formula	case	theory	remark	result
free-standing (101) slab of tetragonal (P42/nmc) HfO₂ with 3 cation layers	indices based on a 3.6 × 3.6 × 5.2 Å unit cell, bare surfaces	r²SCAN+rVV10	not checked against measurements	average surface M–O_3c bond length 2.22 angstrom; average Bader charge on surface O atoms bonded to 3 cations -1.34 e; average surface M–O_4c bond length 2.19 angstrom; average Bader charge on surface O atoms bonded to 4 cations -1.34 e
freestanding (010)-oriented monoclinic Hf₀.₅Zr₀.₅O₂ (P21/c) thin film with a thickness of 6 cation layers	alternating Hf and Zr planes, 2 NH₃ adsorbed per 27 Å² cell on each surface	r²SCAN+rVV10	not checked against measurements; sensitive to the arrangement of H	avg. O bond length (O CN = 3, lower-E_vac side) 2.14 angstrom; average Bader charge of O bonded to 3 cations at the surface with the lower vacuum level -1.33 e; mean bond length of OH with 2 nearest-neighbour cations at the face of lower vacuum energy 2.19 angstrom; mean Bader charge on OH coordinated to 2 cations on the lower-vacuum-level side -0.72 e
free-standing (101) slab of tetragonal (P42/nmc) ZrO₂ with 5 cation layers	planes indexed in a 3.6 × 3.6 × 5.2 Å lattice, strained by -1.5% along both in-plane axes, bare surfaces	r²SCAN+rVV10	not checked against measurements	average surface M–O_3c bond length 2.21 angstrom; average Bader charge on surface O atoms bonded to 3 cations -1.34 e; average surface M–O_4c bond length 2.20 angstrom; average Bader charge on surface O atoms bonded to 4 cations -1.34 e